Computed values

CdMnCl₄ (cadmium manganese chloride), two-dimensional (2D) nanosheet, +1% uniaxial strain in its plane, at right angles to a shortest lattice vector by PBE+U -> magnetic moment 0.83 μ_B/atom
intermetallic AlMoCo₆ (space group P-6m2) by DFT (PBE) -> magnetic moment 0.61 μ_B/atom
VBiAl₂O₆ (vanadium bismuth aluminum oxide) (space group R3), on the lattice of ScBiAl2O6 by DFT-LDA -> magnetic moment 0.20 μ_B/atom
Mo₃VS₄Se₄ (space group P3m1), +1% biaxial strain in the (0001) plane by rSCAN -> magnetic moment 0.08 μ_B/atom
rocksalt EuO, +1% uniaxial strain along [111] by DFT (PBE) -> magnetic moment 3.47 μ_B/atom [experiment: unstrained EuO (NaCl type, Fm-3m): saturation moment per atom = 3.5 μB (0 K)]
CdNi₂Cl₆ (cadmium nickel chloride), two-dimensional (2D) nanosheet by PBEsol+U -> magnetic moment 0.44 μ_B/atom
intermetallic Fe₆Co₅Ni (space group Cmmm), +1% biaxial strain in the (001) plane, other dimensions held by r2SCAN meta-GGA -> magnetic moment 2.36 μ_B/atom
intermetallic IrCo₃ (space group P-6m2) by DFT-LDA -> magnetic moment 0.00 μ_B/atom